Calculated properties

When the aqueous [MoO3(C2H5O2)]⁻ ion (tetrahedral, singlet, ligand bound by 1 alcohol O, protonated at alcohol O; ligand, in any protonation state: ethylene glycol) is calculated with ωB97M-V/SMD//B3LYP-D4 with no outer waters, the Wiberg bond order from Mo to the ligand's alcohol O is 0.76, the lowest molybdenum–oxido Wiberg bond order is 1.43 and the Mo–O(oxo) Wiberg bond order (max.) is 1.49.